Formula  Symmetry  Case  Functional  Remark  Result
SiH<sub>3</sub>N(CH<sub>3</sub>)<sub>2</sub> adsorbed on Si-terminated IrSi(011) (axes b < a < c) precovered with 7.6 Si per nm²  -  1.57 nm² cell  r2SCAN+rVV10//rev-vdW-DF2  the same calculation in rev-vdW-DF2 missed its lab check on clean surfaces  binding energy to the surface (negative if bound) -1.09 eV
monoclinic HfO<sub>2</sub> (P21/c) alloyed with Ca and W at 3.12% and 3.12% of the metal sites, respectively  -  stress-free, one quasi-random Hf30CaWO64 cell  r2SCAN+rVV10  not checked against measurements  arithmetic mean of the Voigt and Reuss bulk moduli 180 GPa; G<sub>VRH</sub> 101 GPa
tetragonal zirconium silicate  I4<sub>1</sub>/amd  (P<sub>Si</sub> + H<sub>i</sub>) complex, charge -1, spin 1/2, about C1 symmetry, nucleus: O with 1 Si at 1.61 Å and 2 Zr at 2.19 to 2.20 Å, 2.2 Å from the atom with the most spin  r2SCAN on HSE06 geometries  this charge is never the stable one; the sign means little, as η is near 1  e²qQ/h for ¹⁷O -2.63 MHz
uncovered (111) face of iridium  -  band of the scissor of CH2 bonded to C and Ir (mixed with the antisymmetric deformation of CH3 bonded to C; one mode per cell) at the reacting site before the step Et* + H* → C2H6 (earlier: C2H6 dissociates at a bond to H), 1.0 nm² cell  r2SCAN+rVV10  such values missed their lab check in r2SCAN+rVV10  harmonic wavenumber 1426 1/cm
monoclinic IGZO  P2/m  (W<sub>In</sub> + F<sub>i</sub>) complex, Ga and Zn ordered in rows, charge +1, spin 1/2, on the In site with 6 O at a mean 2.19 Å, about Cs symmetry, nucleus: Ga with 5 O at 1.86 to 2.09 Å, 3.64 Å from the atom with the most spin  PBEsol on HSE06 geometries  sensitive to the k-mesh  ⁶⁹Ga quadrupolar coupling constant C<sub>Q</sub> 20.8 MHz; site spin magnetisation (Voronoi-cell integration) 0.003 electrons
tetragonal dititanium nitride  P4<sub>2</sub>/mnm  point defect Zn<sub>Ti</sub>, rich limits set by the pure elements or spontaneous vacancies, ignoring other compounds  r2SCAN  not checked against measurements  Zn impurity formation energy in the Ti-rich limit, referenced to bulk Zn 3.21 eV; Zn impurity formation energy in the N-rich limit, referenced to bulk Zn 1.01 eV
germanium Ge-Ge bond oxidation (aqueous, oxidizer H<sub>2</sub>SO<sub>5</sub>, cluster model GeH(GeH<sub>3</sub>)(OH)-GeH<sub>3</sub>)  -  3 further explicit waters, etchant at 1 mol/L, its parts already together, multistep oxidation  r2SCAN-D4/SMD//B3LYP-D4  this method missed its lab check  Gibbs energy change ΔG for forming the prereaction complex from the separated reactants at 25 °C 8.1 kJ mol⁻¹; free energy of intermediate 1 (adduct) at 25 °C with respect to the separated reactants 18.2 kJ mol⁻¹; ΔG of the second intermediate vs. separated reactants (adduct, 25 °C) 17.6 kJ mol⁻¹; Gibbs energy of the third transition state relative to the separated reactants (2 Ge-O bonds form, Ge-Ge breaks and O-O breaks, 25 °C) 58.0 kJ/mol; ΔG<sub>PC</sub> relative to isolated reactants (T = 25 °C) -366.8 kJ mol⁻¹
m-zirconia  -  (Cl<sub>O</sub> + Ta<sub>Zr</sub>) complex, charge -1, spin 1/2, on the O site with 3 Zr at a mean 2.09 Å, about C1 symmetry, nucleus: Cl with 1 Ta at 2.39 Å, 2 Zr at 2.45 to 2.60 Å and 3 O at 2.62 to 2.73 Å, part of the defect, 2.39 Å from the atom with the most spin  PBEsol on HSE06 geometries  this charge is never the stable one  site spin magnetisation (Voronoi-cell integration) 0.028 electrons
Si0.5Ge0.5(100)-(2×1), with one Cl on each dimer atom  -  Al atom (in C4H10AlO; bonded to O and C, and to Cl of the surface) of reacted AlMe2(OiPr) (split into C4H10AlClO (with Cl from the slab, with no bond to the surface) and CH3 (on Ge)), coverage 0.82 per nm²  HSE06 ΔSCF on r2SCAN+rVV10 geometries  not checked against measurements; one random arrangement of the alloy; other products may be lower  relative Al 2p3/2 binding energy (zero at Al bonded to O and 2 C in gas-phase Me2AlOiPr) 0.24 eV
reaction Co(tmeda)Cl2* → Co(tmeda)Cl* + Cl* on Si-terminated CoSi2(111) precovered with 6.1 Co per nm²  -  1.49 nm² cell, tmeda: tetramethylethylenediamine  harmonic transition-state theory on RPBE//rev-vdW-DF2  the saddle has no imaginary mode on a rigid slab; may be too fast, as any rise to the separated fragments isn't counted  log10 of the reactive sticking probability at 300 °C -3.5
surface reaction SiH<sub>2</sub>Cl<sub>2</sub>_ad → SiH<sub>2</sub>Cl_ad + Cl_ad on Si-terminated TaSi<sub>2</sub>(10-12) in the presence of 15.7 coadsorbed F per nm²  -  1.53 nm² cell  r2SCAN+rVV10//rev-vdW-DF2  the same calculation in rev-vdW-DF2 missed its lab check on clean surfaces' barriers; the layer has a lower arrangement that the search missed; the surface itself rearranges; counts from the reactant's rearranged layer; the top may be too high, as its layer is in a higher form than the reactant's; the search may have missed a lower arrangement of the layer; may include a further rebuilding of the surface  E<sub>TS</sub> relative to the gas-phase reactant 2.83 eV
tetragonal strontium titanate  -  point defect Mn<sub>Ti</sub>, charge -2, spin 5/2, about Ci symmetry, nucleus: Mn with 6 O at 2.08 to 2.09 Å, part of the defect and with the most spin  HSE06  transition-metal guests' couplings missed their lab check; some of the distortion may be the host's own; the orbital term is left out, and may be large  principal value of A(⁵⁵Mn) with the smallest absolute value -156 MHz; ⁵⁵Mn principal HFCC A<sub>ii</sub> (intermediate in magnitude) -157 MHz; ⁵⁵Mn principal hyperfine coupling constant (largest in magnitude) -157 MHz; core contribution to the isotropic hyperfine coupling A<sub>iso</sub>(⁵⁵Mn) -232 MHz
amorphous indium-gallium oxide (1:2 In:Ga)  -  Ga atom (bonded to 4 O; 3.80 Å from the defect) at an O vacancy holding two H (charge +2; as one H on metal and a hydroxyl; the missing O was bonded to 1 In and 2 Ga; nearest metals Ga at 1.9 Å, In at 2.2 Å, Ga at 2.5 Å, Ga at 2.8 Å and Ga at 3.6 Å)  r2SCAN  not checked against measurements; a learned potential made the glass; without the cell's charged background, about 0.2 eV higher per unit of positive charge; with the core hole its sign may differ  initial-state Ga 1s core-level shift (CLS) from the mean Ga binding energy in the defect-free film 0.04 eV; initial-state gallium 1s core-electron binding energy minus that of the same atom without the defect 0.10 eV
tetragonal InAlP<sub>2</sub>  P-4m2  point defect Ge<sub>P</sub>  r2SCAN with HSE06 band edges  this method missed its lab check  (+/0) defect level above the top of the valence band 0.27 eV; (+/0) defect level below the bottom of the conduction band 2.00 eV; (0/−) defect level above the top of the valence band 0.73 eV; (0/−) defect level below the bottom of the conduction band 1.54 eV
one Pb atom on substrate-free monolayer 1H-TaS<sub>2</sub> with an isolated O_S point defect in the top S sublayer  -  where it lands from below  rev-vdW-DF2  -  electrons lost by Pb according to Bader charge analysis 0.99 e; m<sub>Hirshfeld</sub>(Pb) 0.00 μ_B; total magnetisation 0.0 μ_B; closest Pb–S distance 2.69 Å; closest Pb–Ta distance 3.46 Å
H interstitial in amorphous In-Ga-Zn-O (In:Ga:Zn = 1:1:2)  -  mean over samples, Fermi level at the conduction band minimum, against ½H2  HSE06 (relaxed in HSE06)  a learned potential made the glass; the activation energy is too high, to judge by measurements  combined formation (lowest) and long-range migration energy, E<sub>f</sub> + E<sub>b</sub>, in the +1 charge state 0.27 eV
the product complex of the gas-phase ligand exchange ZrHF3 + SiH4 → ZrH2F2 + SiH3F  -  singlet  ωB97X-D3(BJ)  -  length of the Zr–F bond that is cleaved in the reaction 2.35 Å; zirconium-fluorine bond order from Mayer analysis for the bond that the reaction breaks 0.19; length of the Si–H bond that is cleaved in the reaction 2.67 Å; silicon-hydrogen bond order from Mayer analysis for the bond that the reaction breaks 0.05; d(Zr–H) for the bond formed by the reaction 1.87 Å; Zr-H MBO (bond formed on reaction) 0.90
indium in place of an ruthenium atom in amorphous Ru<sub>50</sub>Ti<sub>50</sub>  -  mean over sites  PBEsol on r2SCAN geometries  not checked against measurements; a learned potential made the glass; some hops end in hardly any well; sites were chosen for an easy hop of the host's atom  vacancy exchange barrier with a neighboring Ru vacancy 0.29 eV
monoclinic Hf<sub>0.5</sub>Zr<sub>0.5</sub>O<sub>2</sub> (P21/c) alloyed with Mg and Nb at 6.25% and 12.5% of the metal sites, respectively  -  stress-free, one quasi-random Hf13Zr13Nb4Mg2O64 cell  HSE06  not checked against measurements  average ion-clamped dielectric constant ε<sub>∞</sub> 4.48
gaseous GaMe(CF3)  -  name: methyl(trifluoromethyl)gallium  binary-encounter-Bethe (BEB) theory on G0W0 levels//ωB97X-D3(BJ)  not checked against measurements  total cross section for ionization by electron impact at 10 eV 0.182 Å²; total cross section for ionization by electron impact at 12 eV 0.484 Å²; total cross section for ionization by electron impact at 15 eV 1.07 Å²; total cross section for ionization by electron impact at 20 eV 3.00 Å²; total cross section for ionization by electron impact at 30 eV 6.41 Å²; total cross section for ionization by electron impact at 50 eV 9.81 Å²
cubic yttrium oxide  Ia-3  (Ca<sub>Y</sub> + F<sub>O</sub>) complex, charge -1, spin 1/2, on the Y site with 6 O at a mean 2.28 Å, about C1 symmetry, nucleus: O with 4 Y at 2.21 to 2.28 Å, 2.25 Å from the atom with the most spin  DD-PBE0 on HSE06 geometries  -  isotropic ¹⁷O HFCC -14.8 MHz; electron–nuclear dipolar coupling constant T for ¹⁷O (A∥ = A<sub>iso</sub> + 2T) -3.68 MHz; site spin magnetisation (Voronoi-cell integration) 0.068 electrons
gas-phase ion-pair formation e⁻ + LaCl3(PMe3) → LaCl3⁻ + PMe3⁺ + e⁻  -  -  ωB97M-V//ωB97X-D3(BJ)  not checked against measurements  thermochemical threshold at 0 K 7.66 eV
BCl3 adsorbed on GaN(10-10), with one NH2 on each top Ga and one H on each top N  -  coverage 1.01 per nm², intact  rev-vdW-DF2//r2SCAN+rVV10  not checked against measurements  ΔE<sub>ads</sub> (negative means binding) -1.76 eV
(10-14) CoCl<sub>2</sub>  -  reaction Co* + Cl* + Hdmae(g) → Co(dmae)* + HCl(g) (dmae = 2-dimethylaminoethoxide) at a top Co atom (originally bonded to 5 Cl), 1.49 nm² cell  r2SCAN+rVV10  not checked against measurements  reaction energy of ligand uptake -0.58 eV